Relaxed structures from a DFT study of interstitial K in ScAl7N8 (Cm)

They can include metastable forms and reference structures, such as a clean host or a free molecule. Learned potentials proposed many of the starting structures, and made any amorphous part.

A periodic cell (Al28KN32Sc4, charge +1), relaxed in r2SCAN with forces of up to 0.12 eV/Å left:
65
Lattice="-5.0116 6.3218 5.4805 5.0116 6.3218 -5.4805 -5.0257 6.3218 -5.484" pbc="T T T"
Sc -0.055 12.598 -10.884
Al 0.005 10.966 -8.287
N -0.653 9.381 -7.507
Al -2.383 12.634 -7.462
N -0.524 12.616 -7.491
Al -2.58 9.452 -7.343
Al -0.401 12.52 -5.559
Sc -4.612 12.556 -5.592
N -2.526 12.558 -5.561
N -2.716 15.979 -5.576
N -2.993 6.378 -5.482
N -3.068 9.501 -5.467
Sc -0.01 9.468 -5.523
N 2.052 9.515 -5.451
Al -4.64 15.855 -5.527
N 1.986 6.301 -5.426
Al 0.045 6.381 -5.449
Al -5.027 9.543 -5.428
Al 2.534 7.932 -4.551
N -5.647 17.118 -4.56
N -0.597 7.848 -4.484
Al -2.482 7.921 -4.54
N -5.628 8.026 -4.54
Al -2.408 10.981 -4.484
N -5.64 11.127 -4.547
Al -2.534 14.243 -4.504
N -4.407 14.282 -4.535
N -0.578 11.045 -4.428
Al -4.962 7.935 -2.798
Al -4.995 11.113 -2.79
N -3.1 4.726 -2.739
N 1.916 4.744 -2.733
Al 0.01 4.816 -2.712
N -3.072 7.931 -2.735
Al -0.019 7.9 -2.71
N 1.907 7.898 -2.73
Al 0.046 11.049 -2.697
N -3.087 11.066 -2.719
Al -4.662 14.234 -2.664
N -2.778 14.244 -2.535
N -5.628 9.513 -2.099
Al -7.48 9.525 -1.991
N -0.607 12.564 -1.852
N -5.529 12.705 -1.851
Al -2.397 3.25 -1.754
N -0.528 3.267 -1.768
Al -2.602 6.335 -1.801
N -0.674 6.366 -1.839
Al -2.514 9.477 -1.771
Al -2.455 12.58 -1.759
Al -7.511 12.691 -1.829
N -0.529 9.465 -1.741
Sc -5.402 9.647 -0.098
N -3.359 6.287 -0.032
N -3.263 9.461 -0.01
Al -2.548 4.809 0.904
Al -3.758 7.853 0.925
K -1.557 7.857 0.904
Al -2.554 10.962 0.918
N -5.584 7.846 1.013
Al -7.444 11.217 0.975
N -5.596 11.292 1.04
N -3.071 4.802 2.732
N -3.291 7.891 2.778
Al -5.23 7.906 2.935

A periodic cell (Al56KN64Sc8, charge +1), relaxed in r2SCAN:
129
Lattice="-10.0372 -6.3218 -0.0035 10.0372 -6.3218 0.0035 0.0141 -6.3218 10.9645" pbc="T T T"
N -2.98 -9.485 0.005
Al 0.025 -9.461 0.038
N 2.057 -9.471 0.029
N -7.943 -6.303 0.006
Al 5.027 -6.298 0.048
N 7.018 -6.338 0.029
Sc 4.934 -3.173 0.006
Sc -0.024 -0.03 0.024
Al -2.478 -11.047 0.947
Al 7.514 -7.969 0.924
Al -2.507 -7.908 0.924
Al -3.701 -4.79 0.948
N -0.598 -1.799 0.933
Al 2.522 -11.074 0.96
N -0.567 -10.964 0.982
Al -7.439 -7.858 0.983
N -0.589 -7.919 0.963
Al 2.615 -7.877 1.011
N -5.553 -4.835 0.996
N 4.442 -4.83 1.022
K -1.543 -4.747 1.008
Al 2.496 -4.74 0.973
N 0.594 -4.646 0.983
N -5.597 -7.814 1.052
N 4.478 -7.78 1.064
Al 0.024 -7.89 2.738
Al 0.008 -1.666 2.717
Al -4.985 -11.083 2.769
N -3.059 -11.082 2.762
Al 0.027 -11.047 2.75
N 1.958 -11.048 2.765
N -8.118 -7.952 2.76
Al -4.952 -7.873 2.777
N -3.051 -7.866 2.76
N 1.941 -7.887 2.777
Al 5.103 -7.901 2.793
N 6.999 -7.927 2.764
N -3.286 -4.775 2.806
Al 0.379 -4.735 2.846
Al 4.85 -11.08 2.932
N 2.219 -4.733 2.953
N -0.608 -9.47 3.533
N -0.631 -3.273 3.475
N -0.503 -12.676 3.642
Al -2.501 -9.483 3.639
Al 7.511 -9.527 3.646
N -5.725 -6.367 3.59
N 4.492 -6.355 3.599
N -0.504 -6.272 3.628
Al -2.428 -12.654 3.653
Al 2.441 -12.677 3.671
Al -7.349 -9.451 3.726
N -5.455 -9.452 3.695
Al 2.531 -9.456 3.692
N 4.437 -9.451 3.713
Al 2.627 -6.355 3.721
Al -2.44 -6.309 3.668
Sc -4.967 -12.646 5.518
N -2.904 -12.646 5.486
Al 0.023 -12.649 5.519
N 1.963 -12.643 5.515
N -7.969 -9.462 5.505
Al -4.937 -9.479 5.524
N -2.986 -9.486 5.511
Sc -0.027 -9.487 5.49
N 2.042 -9.487 5.502
Al 5.055 -9.483 5.535
N 7.016 -9.491 5.5
Sc -5.001 -6.332 5.49
N -2.924 -6.326 5.488
Al 0.055 -6.318 5.511
N 2.001 -6.334 5.525
Sc -0.001 -3.156 5.452
Al -2.446 -14.216 6.429
Al 2.554 -14.228 6.436
Al -2.443 -11.083 6.448
Al 2.551 -11.055 6.429
Al 7.604 -11.08 6.43
Al -7.477 -11.043 6.42
Al -2.436 -7.891 6.435
Al 2.553 -7.92 6.431
N -0.575 -14.142 6.475
N -0.565 -11.164 6.502
N -5.593 -10.963 6.451
N 4.442 -10.984 6.465
N -5.59 -7.99 6.46
N 4.438 -8.002 6.468
N -0.564 -7.8 6.478
N -0.555 -4.822 6.462
N -3.054 -14.231 8.236
Al 0.015 -14.183 8.238
N 1.925 -14.182 8.232
Al -10.012 -11.075 8.23
N -8.114 -11.075 8.227
N -3.092 -11.056 8.249
Al 5.12 -11.055 8.208
N 7.016 -11.056 8.236
Al -5.001 -11.044 8.207
Al -4.942 -7.919 8.194
N -3.041 -7.936 8.246
Al 0.03 -7.899 8.242
N 1.933 -7.9 8.223
Al 5.083 -7.93 8.203
Al 0.053 -11.085 8.261
N 1.973 -11.08 8.255
N -5.694 -9.466 8.927
N 4.487 -9.496 8.978
Al 2.463 -15.791 9.072
N -5.601 -12.659 9.074
Al 2.694 -12.654 9.089
N 4.591 -12.652 9.117
Al 7.543 -12.653 9.139
Al -7.505 -12.649 9.101
Al -2.531 -12.643 9.146
N -0.638 -12.621 9.098
Al 2.625 -9.464 9.05
N -0.599 -6.325 9.051
Al -2.435 -15.803 9.155
N -0.502 -15.791 9.16
Al -2.467 -9.504 9.178
N -0.512 -9.505 9.21
Sc 4.754 -15.68 10.869
Al -5.177 -12.779 10.884
Sc 0.335 -12.701 10.904
N 2.34 -12.734 10.901
Al 0.399 -9.423 10.927
N 2.288 -9.342 10.88
N -3.247 -12.68 10.952
N -3.201 -9.516 10.962

A periodic cell (Al28KN32Sc4, charge +1), relaxed in r2SCAN with forces of up to 0.17 eV/Å left:
65
Lattice="-5.0116 6.3218 5.4805 5.0116 6.3218 -5.4805 -5.0257 6.3218 -5.484" pbc="T T T"
Al 0.024 11.1 -8.202
Al -2.493 9.521 -7.389
N -0.62 9.53 -7.437
N -0.641 12.679 -7.402
Al -2.492 12.67 -7.338
Al -2.67 15.78 -7.061
Al -0.009 6.31 -5.47
N -2.941 6.366 -5.483
Al -4.839 9.512 -5.527
N -2.942 9.536 -5.544
Sc 0.042 9.534 -5.488
Sc -4.966 12.655 -5.473
N -2.913 12.715 -5.484
Al -0.203 12.858 -5.542
Sc -5.009 6.428 -5.435
N 2.116 9.369 -5.386
N -3.162 15.838 -5.311
Al 2.402 7.75 -4.583
Al -2.396 7.957 -4.64
Al -2.405 11.131 -4.558
N -0.53 7.834 -4.514
N -0.503 11.268 -4.523
N -5.668 14.312 -4.512
N -5.593 17.389 -4.481
N -5.713 8.14 -4.438
N -5.394 10.921 -4.44
Al -2.545 14.285 -4.441
N -3.068 8.095 -2.926
Al -0.02 4.792 -2.751
N 1.892 4.801 -2.738
Al -4.941 7.934 -2.688
Al 0.001 7.927 -2.729
N 1.922 7.947 -2.717
N -2.988 11.131 -2.743
Al 0.086 11.112 -2.726
Al -4.845 11.159 -2.68
Al -5.016 14.279 -2.73
N -3.114 14.278 -2.652
N -3.076 4.82 -2.631
Al -2.586 6.566 -1.954
N -5.745 9.544 -2.016
N -0.683 6.373 -1.905
Al -2.399 9.564 -1.861
N -0.568 12.686 -1.9
N -0.508 3.2 -1.804
N -0.501 9.518 -1.827
Al -7.452 12.629 -1.837
N -5.543 12.681 -1.83
Al -2.458 12.691 -1.835
Al -2.422 3.188 -1.75
N -3.529 7.225 -0.443
Sc -4.937 9.447 -0.057
N -2.875 9.731 -0.046
N -3.078 12.609 -0.031
Al -0.063 9.539 0.058
K -2.691 5.404 0.604
Al -2.523 8.151 0.848
Al -7.501 11.114 0.996
N -5.623 11.136 0.961
Al -2.447 11.156 0.965
N -5.735 7.946 1.051
Al -1.704 3.47 1.71
Al -4.985 7.932 2.737
N -3.071 7.903 2.689
N -3.013 4.644 2.894

A periodic cell (Al56KN64Sc8, charge -1), relaxed in r2SCAN:
129
Lattice="-10.0372 -6.3218 -0.0035 10.0372 -6.3218 0.0035 0.0141 -6.3218 10.9645" pbc="T T T"
N -2.984 -9.486 0.008
Al 0.036 -9.493 0.031
N 1.984 -9.49 0.042
Al 5.071 -6.376 0.01
N -7.993 -6.312 0.013
N 2.074 -6.341 0.002
N 7.01 -6.348 0.011
Sc -4.998 -3.163 0.012
Al 0.058 -3.166 0.036
N 2.016 -3.175 0.037
Sc -5.072 -9.496 0.095
N -5.632 -7.684 0.815
Al -2.477 -11.062 0.928
Al 2.582 -11.087 0.945
Al -7.487 -7.874 0.938
Al -2.434 -7.91 0.895
Al 2.576 -7.897 0.949
Al 7.581 -7.926 0.948
N 4.458 -4.948 0.94
Al -2.445 -4.72 0.939
N -0.588 -10.984 0.975
N -0.559 -7.987 0.959
N 4.455 -7.842 0.998
N -5.57 -4.818 1.003
Al 2.591 -4.79 0.962
N -0.574 -4.645 0.987
N -0.58 -1.685 0.988
Al -5.022 -7.788 2.491
Al -4.997 -11.068 2.74
Al 0.114 -11.083 2.709
N -8.144 -7.889 2.748
N -3.034 -7.89 2.679
Al 0.102 -7.901 2.706
N 1.988 -7.907 2.747
N 1.9 -4.776 2.748
Al 0.02 -4.738 2.742
Al 0.015 -1.592 2.745
N -3.046 -11.067 2.751
N 2.003 -11.076 2.751
Al 5.053 -7.883 2.771
N 6.973 -7.89 2.761
N -3.069 -4.751 2.75
Al -4.981 -4.744 2.77
N -5.722 -9.401 2.972
N -0.421 -9.494 3.438
Al -7.446 -9.501 3.506
Al -2.248 -9.531 3.533
N 4.403 -6.333 3.549
Al 2.535 -12.663 3.638
N -5.604 -6.337 3.559
Al -2.439 -6.324 3.639
N -0.539 -6.338 3.647
N -0.619 -3.167 3.551
Al -2.427 -12.634 3.661
N -0.506 -12.638 3.659
Al 2.571 -9.485 3.677
N 4.503 -9.485 3.677
Al 7.532 -9.482 3.651
Al 2.533 -6.327 3.652
K -4.263 -8.499 4.705
Al 0.059 -12.662 5.505
N 2.02 -12.653 5.498
N -2.886 -12.643 5.485
Sc -4.987 -12.448 5.486
N -7.837 -9.566 5.513
Sc -9.967 -9.497 5.454
N -2.312 -9.46 5.451
Sc -0.096 -9.49 5.486
N 2.066 -9.485 5.49
N 7.016 -9.491 5.5
Al 5.051 -9.439 5.523
N 1.909 -6.39 5.462
N -2.956 -6.344 5.502
Al 0.023 -6.342 5.478
Sc 4.925 -12.63 5.576
Al -5.873 -9.871 5.881
Al -2.452 -14.213 6.413
Al -2.366 -11.061 6.391
Al 7.579 -11.078 6.418
Al 2.53 -11.02 6.44
Al 2.584 -7.927 6.42
N -0.539 -14.175 6.458
Al 2.461 -14.202 6.501
N -0.464 -11.227 6.514
N 4.434 -10.936 6.496
Al -2.277 -7.874 6.478
N 4.472 -7.947 6.456
N -0.446 -7.751 6.539
N -0.546 -4.823 6.465
Al -7.793 -11.272 6.595
N -5.743 -8.054 6.567
N -6.025 -11.35 6.89
Al -4.983 -14.23 8.225
N -3.063 -14.234 8.225
Al 0.092 -11.098 8.249
N 6.973 -11.061 8.235
N -3.073 -11.046 8.203
Al -4.982 -7.966 8.244
N -3.07 -7.945 8.215
Al -0.003 -14.222 8.251
N 1.893 -14.222 8.294
Al -4.987 -11.098 8.329
N 1.993 -11.083 8.274
Al 9.956 -11.083 8.297
Al 5.059 -11.041 8.258
Al 0.11 -7.876 8.27
N 2.008 -7.886 8.273
N -8.265 -11.092 8.392
N -0.619 -12.645 9.029
N -0.668 -6.355 9.045
N 4.527 -12.678 9.131
Al 7.509 -12.671 9.126
Al -2.492 -12.638 9.095
N -5.656 -9.504 9.063
Al -2.402 -9.497 9.122
N -0.479 -9.492 9.148
Al 2.571 -9.485 9.149
N 4.451 -9.484 9.073
Al -2.483 -15.797 9.153
N -0.579 -15.794 9.171
Al 2.483 -15.826 9.157
N -5.498 -12.665 9.206
Al 2.608 -12.659 9.159
Al -7.415 -12.636 9.171
N -2.914 -9.486 10.946
Al -4.913 -12.583 10.953
N -2.977 -12.619 10.958
Sc 0.024 -12.634 10.952
Sc 0.002 -6.329 10.954

A periodic cell (Al28KN32Sc4, charge -1), relaxed in r2SCAN with forces of up to 0.30 eV/Å left:
65
Lattice="-5.0116 6.3218 5.4805 5.0116 6.3218 -5.4805 -5.0257 6.3218 -5.484" pbc="T T T"
Al 0.039 11.028 -8.11
Al -2.598 9.464 -7.26
N -0.648 9.494 -7.257
N -0.523 12.598 -7.162
Al -2.504 12.658 -7.239
Sc 0.434 9.245 -5.46
N -3.461 9.451 -5.522
N -3.227 12.625 -5.453
N -3.075 6.36 -5.425
Al -4.881 15.836 -5.389
N -2.948 15.794 -5.37
Al 0.154 6.584 -5.334
K -1.498 10.911 -4.976
Al 2.466 7.787 -4.56
Al -2.726 7.982 -4.519
Al -3.72 11.009 -4.511
N 0.645 11.129 -4.482
Al -2.489 14.12 -4.533
N -5.651 7.895 -4.373
N -0.912 8.125 -4.412
N -5.543 11.051 -4.379
N -5.541 14.419 -4.39
N -5.514 17.243 -4.379
Al 0.089 4.804 -2.79
Al 0.042 7.974 -2.81
N -3.058 4.756 -2.709
N 1.986 4.759 -2.703
N -3.146 7.947 -2.659
N -3.2 11.023 -2.718
Al 0.365 11.07 -2.655
N -3.041 14.21 -2.708
Al -5.022 7.882 -2.646
N 1.975 7.916 -2.64
Al -4.952 14.281 -2.645
Al -5.169 11.091 -2.485
N -0.571 6.373 -2.068
N -0.552 12.569 -2.057
N -0.478 3.146 -2.045
Al -2.338 3.17 -1.96
Al -2.43 6.375 -1.955
Al -2.44 12.565 -1.897
N -5.584 9.433 -1.793
Al -2.443 9.509 -1.798
N -0.464 9.544 -1.76
Al -7.436 9.433 -1.719
Al -7.396 12.717 -1.674
N -5.504 12.754 -1.689
N -2.406 3.178 -0.093
N -2.657 6.484 -0.056
Sc -0.333 6.473 -0.064
N -2.664 12.45 -0.059
Al -0.433 3.052 -0.036
Al -4.577 6.373 0.011
N -2.945 9.483 0.045
Sc -0.182 12.595 0.005
Sc -5.022 9.501 0.134
N -5.576 7.666 0.927
Al -7.462 11.16 0.946
N -5.558 11.307 0.943
Al -2.498 4.757 1.018
Al -2.365 8.021 1.014
Al -2.355 10.983 0.986
Al -4.94 7.818 2.684
N -3.037 7.873 2.769
N -2.75 4.763 2.999

A periodic cell (Al56KN64Sc8, charge -1), relaxed in r2SCAN with forces of up to 0.17 eV/Å left:
129
Lattice="-10.0372 -6.3218 -0.0035 10.0372 -6.3218 0.0035 0.0141 -6.3218 10.9645" pbc="T T T"
Sc -4.985 -9.485 0.023
N -2.915 -9.476 -0.001
Al 0.002 -9.471 0.042
N 1.939 -9.469 0.036
Sc 5.037 -9.476 0.016
N -7.986 -6.287 0.042
Al -4.963 -6.31 0.049
N -3.011 -6.314 0.041
Sc -0.038 -6.312 0.011
N 2.03 -6.315 0.006
Al 5.044 -6.308 0.038
N 1.985 -3.168 0.043
N -2.931 -3.143 -0.002
Al 0.041 -3.142 0.04
Al -2.454 -11.05 0.941
Al -7.495 -7.884 0.93
Al 2.533 -7.877 0.936
Al 7.595 -7.903 0.946
Al -2.446 -4.708 0.946
Al 2.53 -4.748 0.943
N -0.582 -10.964 1.011
Al 2.544 -11.049 0.959
N -0.584 -7.988 1.028
Al -2.457 -7.912 0.965
N -5.608 -7.806 0.96
N 4.425 -7.803 0.969
N -5.601 -4.809 0.961
N 4.415 -4.834 0.977
N -0.577 -4.631 1.007
N -0.569 -1.646 0.994
N -3.093 -11.072 2.733
N -8.135 -7.913 2.723
Al -5.005 -7.884 2.717
N 1.942 -7.9 2.748
Al 5.105 -7.874 2.711
N 6.995 -7.875 2.746
Al 5.046 -4.759 2.716
Al -4.94 -4.739 2.699
N 1.905 -4.732 2.737
Al 0.002 -14.21 2.773
Al 0.02 -11.029 2.796
N 1.936 -11.015 2.752
N -3.097 -7.898 2.765
Al 0.024 -7.926 2.802
N -3.042 -4.746 2.751
Al 0 -4.73 2.78
N -5.644 -6.292 3.387
N 4.445 -6.326 3.474
Al 2.513 -12.649 3.559
Al -7.541 -9.475 3.624
N -5.642 -9.49 3.589
Al -2.562 -9.508 3.647
N -0.662 -9.465 3.637
Al 2.687 -9.46 3.595
N 4.588 -9.469 3.583
Al 2.587 -6.298 3.564
N -0.619 -3.15 3.582
Al -2.461 -12.628 3.687
N -0.547 -12.623 3.685
Al 7.51 -9.466 3.676
Al -2.516 -6.314 3.695
N -0.542 -6.336 3.748
N 2.403 -12.797 5.426
Sc 4.623 -12.554 5.388
Al -5.219 -9.607 5.414
N -3.351 -9.522 5.423
N 2.487 -9.455 5.403
N 2.27 -6.163 5.395
Sc -0.049 -15.75 5.527
N -3.052 -12.619 5.48
Sc 0.373 -9.698 5.458
N -7.968 -9.488 5.492
Al 4.85 -9.457 5.535
N 6.992 -9.465 5.517
N -3.23 -6.331 5.475
Sc 4.879 -6.323 5.481
Al 0.385 -6.239 5.482
Al 0.065 -12.378 5.567
K -1.504 -8.032 6.005
Al 2.591 -14.288 6.447
Al -2.494 -14.159 6.417
N -0.561 -13.994 6.448
Al 2.47 -11.09 6.369
Al 7.487 -11.109 6.388
Al -2.665 -11.026 6.437
Al -3.676 -7.917 6.421
N -0.597 -4.905 6.416
Al -7.458 -11.016 6.472
N 4.424 -10.959 6.549
N -5.508 -8.05 6.539
Al 2.481 -7.881 6.472
N 4.444 -7.943 6.542
N 0.594 -7.793 6.479
N -5.618 -10.972 6.554
N -0.867 -10.915 6.559
Al 0.025 -14.152 8.213
N 1.954 -14.199 8.24
Al 5.08 -11.053 8.243
N 6.989 -11.064 8.239
Al -0.014 -11.015 8.206
N -3.208 -7.924 8.246
Al 0.004 -4.794 8.199
Al -4.987 -14.228 8.267
N -3.062 -14.219 8.252
N -8.12 -11.094 8.256
Al -5.01 -11.033 8.294
N -3.141 -11.018 8.299
N 1.916 -11.041 8.258
Al 0.314 -7.882 8.3
Al 4.9 -14.243 8.412
N 2.175 -7.885 8.463
N -0.626 -12.601 9.034
N -0.62 -6.383 8.978
Al -2.431 -15.797 9.123
N -0.505 -15.796 9.118
Al 7.534 -12.669 9.093
Al -2.517 -12.619 9.128
Al 2.535 -12.597 9.149
N -5.733 -9.503 9.095
Al -2.424 -9.459 9.125
N 4.48 -9.509 9.078
Al 2.434 -15.812 9.162
Al -7.383 -12.615 9.22
N -5.493 -12.616 9.201
N 4.45 -12.614 9.187
Al 2.604 -9.515 9.182
N -0.504 -9.417 9.158
N 7.022 -12.64 10.964
Sc 10.035 -12.624 10.952

A periodic cell (Al28KN32Sc4, charge -3), relaxed in r2SCAN with forces of up to 0.18 eV/Å left:
65
Lattice="-5.0116 6.3218 5.4805 5.0116 6.3218 -5.4805 -5.0257 6.3218 -5.484" pbc="T T T"
Sc -0.069 12.602 -10.686
Al -0.004 10.907 -8.241
N -0.892 12.601 -8.21
N -0.689 9.367 -7.461
Al -2.654 12.602 -7.514
Al -2.516 9.446 -7.316
Al -2.516 15.764 -7.317
Al -0.332 12.602 -6.429
N -2.838 12.604 -5.554
N -3.029 9.45 -5.486
Sc -0.023 9.7 -5.508
N -3.025 15.751 -5.485
N -2.99 6.282 -5.426
Al 0.054 6.283 -5.437
N 2.021 6.281 -5.387
Al -4.909 9.534 -5.418
N 2.078 9.514 -5.439
Al -4.906 15.673 -5.416
N -0.553 7.809 -4.599
Al -2.412 7.878 -4.567
N -5.604 8.123 -4.557
N -5.602 17.081 -4.553
Al 2.562 7.936 -4.528
Al -2.522 11.011 -4.455
Al -2.517 14.192 -4.451
N -5.407 10.968 -4.401
N -5.404 14.235 -4.401
N -0.824 10.702 -4.022
N 1.856 4.627 -2.772
N -3.052 4.67 -2.77
Al -0.017 4.677 -2.832
N -3.055 7.892 -2.769
Al -0.016 7.886 -2.832
N 1.856 7.934 -2.766
Al -5.018 7.972 -2.763
Al -4.97 11.048 -2.629
N -3.109 11.032 -2.575
Al -4.97 14.152 -2.626
N -3.11 14.172 -2.575
Al -0.019 10.896 -2.445
N -0.555 6.281 -2.1
N -5.701 9.512 -1.98
Al -2.438 3.15 -1.784
Al -2.467 6.282 -1.842
Al -2.44 9.411 -1.782
N -5.579 12.599 -1.766
N -0.541 3.273 -1.669
N -0.542 9.289 -1.667
Al -7.477 12.604 -1.746
Al -2.463 12.602 -1.743
N -0.566 12.602 -1.74
Sc -0.096 6.275 -0.075
N -2.333 6.28 0.03
Sc -5.032 9.183 -0.032
N -2.931 9.366 0.044
Al -2.446 10.947 0.949
Al -7.423 11.006 0.91
N -5.563 11.075 0.88
Al -2.25 4.653 0.985
Al -2.246 7.906 0.985
K -4.423 6.28 1.27
N -5.832 8.186 1.46
N -3.079 4.72 2.803
N -3.078 7.846 2.803
Al -5.03 7.985 3.038

A periodic cell (Al56KN64Sc8, charge -3), relaxed in r2SCAN:
129
Lattice="-10.0372 -6.3218 -0.0035 10.0372 -6.3218 0.0035 0.0141 -6.3218 10.9645" pbc="T T T"
Al 0.074 -9.512 0.046
N 2.014 -9.498 0.009
Sc -10.014 -6.322 -0.001
Al -4.947 -6.322 0.021
N -2.988 -6.322 0.017
Al 5.041 -6.322 0.005
N 6.986 -6.322 0.004
Al 0.074 -3.131 0.046
N 2.014 -3.146 0.009
Sc -0.079 -6.322 0.112
Al -2.468 -11.056 0.924
Al 2.556 -11.081 0.935
N -0.569 -8.111 0.936
Al -2.43 -7.95 0.946
Al -7.481 -7.885 0.932
Al 2.539 -7.879 0.931
Al 7.57 -7.91 0.928
N 4.422 -7.811 0.948
Al 2.54 -4.764 0.931
N 4.423 -4.833 0.947
Al -2.429 -4.693 0.946
N -0.569 -4.533 0.937
N -0.581 -11.003 0.969
N -5.615 -7.796 0.958
N -5.615 -4.847 0.958
N -0.58 -1.64 0.969
Al 0.014 -14.214 2.739
N -3.099 -11.09 2.716
Al 0.013 -11.074 2.739
N 1.94 -11.052 2.745
Al 4.985 -11.049 2.723
N -3.194 -7.962 2.696
Al -0.004 -7.995 2.723
N -8.097 -7.913 2.742
Al -5.052 -7.917 2.719
N 1.948 -7.926 2.718
Al 5.044 -7.874 2.709
N 6.938 -7.876 2.72
Al 5.044 -4.77 2.709
N -3.194 -4.683 2.695
N 1.949 -4.719 2.717
Al -0.004 -4.649 2.723
N -0.913 -6.322 2.806
Al -2.634 -6.322 3.437
N -0.692 -9.565 3.472
N -5.643 -6.322 3.532
N 4.425 -6.322 3.454
N -0.693 -3.08 3.472
N -0.535 -12.644 3.637
Al 2.503 -12.644 3.642
Al -7.471 -9.508 3.649
N -5.566 -9.498 3.638
Al -2.537 -9.503 3.606
N 4.471 -9.467 3.641
Al 7.5 -9.464 3.609
Al -2.465 -12.644 3.651
Al 2.566 -9.458 3.653
Al 2.509 -6.322 3.686
Al -0.28 -6.322 4.536
N -3.057 -9.478 5.44
N 6.981 -9.488 5.443
Sc 0.003 -9.29 5.415
N -2.838 -6.322 5.394
Sc 0.002 -3.353 5.415
N -2.955 -12.644 5.466
Al 0.019 -12.644 5.492
N 1.988 -12.644 5.477
N -7.914 -9.496 5.482
N 2.123 -9.471 5.486
Al 5.083 -9.516 5.481
Al -4.954 -9.45 5.478
Sc -4.957 -6.322 5.457
Sc 4.906 -6.322 5.459
N 2.693 -6.322 5.559
Al -2.421 -14.224 6.38
Al 2.539 -14.233 6.403
N -0.536 -14.147 6.42
Al -2.421 -11.064 6.381
N -0.537 -11.14 6.42
Al 2.54 -11.055 6.403
Al -7.28 -10.985 6.43
N -5.595 -7.959 6.447
Al 2.758 -7.981 6.433
Al -2.492 -7.937 6.447
N 4.442 -11.007 6.451
Al 7.546 -11.028 6.451
N -5.436 -10.887 6.506
N 4.602 -8.079 6.51
K 0.609 -6.321 6.722
N -0.797 -8.23 6.846
N 9.24 -10.734 6.851
Al -4.891 -14.261 8.239
N -3.001 -14.242 8.238
Al 0.028 -14.207 8.198
N 1.951 -14.218 8.225
Al 5.008 -14.227 8.233
N -8.066 -11.063 8.25
Al 0.027 -11.08 8.197
N 1.951 -11.07 8.225
Al 5.008 -11.061 8.234
Al -4.891 -11.026 8.239
N -3.001 -11.045 8.238
N 6.879 -11.066 8.275
N -3.158 -7.899 8.271
N 1.971 -7.902 8.254
Al 0.007 -17.258 8.412
Al 0.007 -8.028 8.411
N -5.632 -9.486 9.024
N 4.405 -9.479 9.027
Al -2.411 -15.822 9.124
Al 2.535 -15.796 9.122
Al -7.397 -12.644 9.138
N -5.476 -12.643 9.129
Al -2.43 -12.644 9.118
N -0.558 -12.643 9.057
Al 2.528 -12.644 9.144
N 4.439 -12.644 9.149
Al 7.519 -12.644 9.114
Al -2.411 -9.466 9.125
Al 2.534 -9.491 9.122
N -0.613 -6.321 9.064
N -0.504 -15.719 9.26
N -0.504 -9.567 9.26
N -2.953 -15.819 10.944
N -7.932 -12.644 10.948
N -2.953 -9.468 10.945
N 2.028 -12.644 10.963
Sc -5.007 -9.484 10.95
Sc 5.03 -9.481 10.954

A periodic cell (Al28KN32Sc4, charge -3), relaxed in r2SCAN with forces of up to 0.25 eV/Å left:
65
Lattice="-5.0116 6.3218 5.4805 5.0116 6.3218 -5.4805 -5.0257 6.3218 -5.484" pbc="T T T"
Al 0.037 11.062 -8.255
N -0.706 12.59 -7.464
Al -2.697 15.86 -7.47
N -0.638 9.541 -7.38
Al -2.524 12.675 -7.403
Al -2.518 9.561 -7.245
Al -0.174 12.672 -5.612
N -3.05 12.768 -5.63
Sc -4.994 6.366 -5.479
Al 0.06 6.368 -5.492
N 2.114 9.416 -5.519
Al -5.007 9.546 -5.471
Sc 0.05 9.628 -5.474
N -2.824 15.84 -5.531
Al -4.735 15.923 -5.473
N -3.071 9.537 -5.423
N -5.669 11.084 -4.659
Al -2.471 7.877 -4.565
Al 2.628 7.905 -4.604
Al -2.601 11.245 -4.625
N -5.596 17.323 -4.556
N -0.581 7.888 -4.547
N -5.549 8.043 -4.518
N -0.729 11.204 -4.467
Al -2.554 14.228 -4.525
N -5.25 14.549 -4.368
N -3.06 4.549 -2.959
N -3.349 11.575 -3.017
N 1.987 7.853 -2.878
Al -5.109 11.197 -2.851
Al 0.092 4.735 -2.821
N -3.127 7.577 -2.833
Al 0.125 7.887 -2.816
Al 0.14 11.19 -2.813
N 1.944 4.76 -2.727
N -3.006 14.328 -2.667
Al -5.015 7.938 -2.64
Al -4.851 14.318 -2.62
Al -2.429 6.031 -2.121
N -0.577 6.299 -2.064
N -5.772 9.62 -2.125
K -2.235 9.763 -2.068
N -0.485 3.193 -1.854
N 0.157 9.531 -1.861
Al -7.436 12.723 -1.876
Al -2.499 12.734 -1.904
N -0.598 12.655 -1.931
Al -2.383 3.179 -1.845
N -5.575 12.767 -1.819
Al -3.247 7.741 -0.706
N -3.413 5.753 -0.503
Sc -0.173 6.519 -0.057
Sc -5.191 9.362 -0.138
N -7.943 12.642 -0.077
N -2.996 12.657 -0.039
N -3.057 9.505 0.277
Al -2.493 4.773 0.767
Al -7.368 11.088 0.815
Al -2.477 11.087 0.944
N -5.526 11.208 0.922
N -5.72 7.749 1.055
Al -2.08 8.247 1.221
N -3.01 4.938 2.575
Al -4.959 7.912 2.71
N -3.039 7.984 2.847
